Calculated properties

w-aluminum nitride, N-B pair (N_i–B_Al), charge -1, Cs symmetry, atom: the defect's N, with 1 B, 1 N and 3 Al as neighbours / r²SCAN / Einstein frequency along the stiffest axis (all other atoms fixed): 943 1/cm / single-atom vibrational frequency along the axis of intermediate stiffness with all other atoms frozen: 756 1/cm / single-atom vibrational frequency in the softest direction with all other atoms frozen: 336 1/cm
monoclinic zirconium dioxide, Si-N pair (Si_Zr–N_O), charge +2, at a 3-fold site of O, C1 symmetry, atom: the defect's N, with 1 O, 1 Si and 1 Zr as neighbours / r²SCAN / Einstein frequency along the stiffest axis (all other atoms fixed): 806 1/cm / single-atom vibrational frequency along the axis of intermediate stiffness with all other atoms frozen: 656 1/cm / single-atom vibrational frequency in the softest direction with all other atoms frozen: 393 1/cm
4H-SiC (P63mc), Be on Si's site next to Sc on Si's site, 4H polytype, charge -1, C1 symmetry, atom: the defect's Be, with 4 C as neighbours / r²SCAN (remark: the structure may be metastable in r2SCAN; the structure changed as it relaxed) / Einstein frequency along the stiffest axis (all other atoms fixed): 651 1/cm / single-atom vibrational frequency along the axis of intermediate stiffness with all other atoms frozen: 619 1/cm / single-atom vibrational frequency in the softest direction with all other atoms frozen: 471 1/cm
cubic yttria (Ia-3), Si-Ge pair (Si_Y–Ge_Y), charge 0, C1 symmetry, atom: the defect's Si, with 4 O as neighbours / r²SCAN / Einstein frequency along the stiffest axis (all other atoms fixed): 636 1/cm / single-atom vibrational frequency along the axis of intermediate stiffness with all other atoms frozen: 570 1/cm / single-atom vibrational frequency in the softest direction with all other atoms frozen: 562 1/cm
diamond-cubic germanium, F-B pair (F_i–B_Ge), at the measured lattice, charge 0, Cs symmetry, atom: the defect's B, with 1 F and 3 Ge as neighbours / r²SCAN / Einstein frequency along the stiffest axis (all other atoms fixed): 603 1/cm / single-atom vibrational frequency along the axis of intermediate stiffness with all other atoms frozen: 557 1/cm / single-atom vibrational frequency in the softest direction with all other atoms frozen: 553 1/cm
hexagonal La2O3 (P-3m1), N on O's site next to a vacancy of O, charge -1, at a 4-fold site of O and a 6-fold site of O, Cs symmetry, atom: the defect's N, with 4 La as neighbours / RPBE at r2SCAN's lattice / Einstein frequency along the stiffest axis (all other atoms fixed): 479 1/cm
alpha-Al2O3 (R-3c), Hf on Al's site next to Si on Al's site, charge 0, C3 symmetry, atom: the defect's Si, with 3 O as neighbours / RPBE at r2SCAN's lattice / Einstein frequency along the stiffest axis (all other atoms fixed): 532 1/cm
alpha-quartz silicon dioxide (P3221), P replacing O, charge +1, C1 symmetry, atom: the defect's P, with 2 Si as neighbours / r²SCAN (remark: the ground state's spin is unsure) / Einstein frequency along the stiffest axis (all other atoms fixed): 430 1/cm / single-atom vibrational frequency along the axis of intermediate stiffness with all other atoms frozen: 283 1/cm / single-atom vibrational frequency in the softest direction with all other atoms frozen: 142 1/cm
2H-tungsten diselenide, Ta-O pair (Ta_W–O_Se), 2H polytype, at the measured lattice, charge -1, Cs symmetry, atom: the defect's O, with 2 W and 1 Ta as neighbours / r²SCAN / Einstein frequency along the stiffest axis (all other atoms fixed): 507 1/cm / single-atom vibrational frequency along the axis of intermediate stiffness with all other atoms frozen: 479 1/cm / single-atom vibrational frequency in the softest direction with all other atoms frozen: 476 1/cm
wurtzite GaN (P63mc), In on Ga's site next to interstitial F, charge -1, Cs symmetry, atom: the defect's F, with 3 Ga, 6 N and 1 In as neighbours / r²SCAN (remark: further local modes may be missing) / Einstein frequency along the stiffest axis (all other atoms fixed): 481 1/cm / single-atom vibrational frequency along the axis of intermediate stiffness with all other atoms frozen: 462 1/cm / single-atom vibrational frequency in the softest direction with all other atoms frozen: 402 1/cm
hafnon (hafnium orthosilicate), P-P pair (P_Si–P_Si), charge 0, C1 symmetry, atom: the defect's P with the longer distance to its nearest O, with 3 O and 1 Si as neighbours / r²SCAN (remark: the structure may be metastable in r2SCAN) / Einstein frequency along the stiffest axis (all other atoms fixed): 725 1/cm / single-atom vibrational frequency along the axis of intermediate stiffness with all other atoms frozen: 585 1/cm / single-atom vibrational frequency in the softest direction with all other atoms frozen: 565 1/cm
wurtzite beryllia, B-B pair (B_Be–B_Be), charge -2, C1 symmetry, atom: the defect's B with the longer distance to its nearest O, with 2 O, 1 B and 1 Be as neighbours / r²SCAN / Einstein frequency along the stiffest axis (all other atoms fixed): 1111 1/cm / single-atom vibrational frequency along the axis of intermediate stiffness with all other atoms frozen: 802 1/cm / single-atom vibrational frequency in the softest direction with all other atoms frozen: 560 1/cm
diamond (carbon), O-O pair (O_C–O_C), charge -1, Cs but nearly C2h symmetry, atom: the defect's O with the longer distance to its nearest C, with 2 C as neighbours / r²SCAN / Einstein frequency along the stiffest axis (all other atoms fixed): 910 1/cm / single-atom vibrational frequency along the axis of intermediate stiffness with all other atoms frozen: 773 1/cm / single-atom vibrational frequency in the softest direction with all other atoms frozen: 421 1/cm
zinc-blende Si0.5Ge0.5 (F-43m), P replacing Ge, an ordered alloy, charge +1, Td symmetry, atom: the defect's P, with 4 Si as neighbours / r²SCAN / Einstein frequency along the stiffest axis (all other atoms fixed): 321 1/cm / single-atom vibrational frequency along the axis of intermediate stiffness with all other atoms frozen: 321 1/cm / single-atom vibrational frequency in the softest direction with all other atoms frozen: 321 1/cm
BN (F-43m), C on N's site next to a vacancy of B, charge 0, C3v symmetry, atom: the defect's C, with 3 B as neighbours / RPBE at r2SCAN's lattice / Einstein frequency along the stiffest axis (all other atoms fixed): 967 1/cm
zinc-blende gallium(III) arsenide, Zn-S pair (Zn_Ga–S_As), charge 0, C3v symmetry, atom: the defect's S, with 3 Ga and 1 Zn as neighbours / RPBE at r2SCAN's lattice / Einstein wavenumber ν̃_E in the stiffest direction with the remaining atoms held fixed (supercell of 64 sites, one k-point): 250 1/cm
zinc-blende GaP (F-43m), Si on Ga's site next to Si on Ga's site, charge 0, Cs symmetry, atom: the defect's Si with the shorter distance to its nearest P, with 3 P and 1 Si as neighbours / r²SCAN (remark: the structure may be metastable in r2SCAN) / Einstein frequency along the stiffest axis (all other atoms fixed): 402 1/cm / single-atom vibrational frequency along the axis of intermediate stiffness with all other atoms frozen: 388 1/cm / single-atom vibrational frequency in the softest direction with all other atoms frozen: 200 1/cm
rhombohedral LAO, N-N pair (N_O–N_O), charge +2, C1 symmetry, atom: one of the defect's two N, with 1 N, 2 Al and 4 La as neighbours / r²SCAN / Einstein frequency along the stiffest axis (all other atoms fixed): 1029 1/cm / single-atom vibrational frequency along the axis of intermediate stiffness with all other atoms frozen: 444 1/cm / single-atom vibrational frequency in the softest direction with all other atoms frozen: 347 1/cm
monoclinic gallium(III) oxide, N-Li pair (N_O–Li_Ga), charge +2, at a 3-fold site of O and a 4-fold site of Ga, C1 symmetry, atom: the defect's Li, with 4 O, 1 N and 1 Ga as neighbours / r²SCAN / Einstein frequency along the stiffest axis (all other atoms fixed): 659 1/cm / single-atom vibrational frequency along the axis of intermediate stiffness with all other atoms frozen: 553 1/cm / single-atom vibrational frequency in the softest direction with all other atoms frozen: 283 1/cm
hafnia (HfO2) (Pca21), Y-N pair (Y_Hf–N_O), charge +1, at a 3-fold site of O, C1 symmetry, atom: the defect's N, with 1 O, 2 Hf and 1 Y as neighbours / r²SCAN / Einstein frequency along the stiffest axis (all other atoms fixed): 819 1/cm / single-atom vibrational frequency along the axis of intermediate stiffness with all other atoms frozen: 583 1/cm / single-atom vibrational frequency in the softest direction with all other atoms frozen: 350 1/cm